formula  case  theory  remark  Eem^vert (h⁺ capture, initial q = 0) [eV]  vertical valence-band-to-defect transition energy, initial charge +1 [eV]
monoclinic HfO2  C dopant on an O site, O site in a shell of 4 Hf, mean radius 2.20 Å, charge states +1 and 0 with net moments of 1 μB and 0 μB respectively, the +1 state being metastable  HSE  one charge is never the lowest (negative U); the host also self-traps holes; such energies were too low in their lab check  1.63  4.03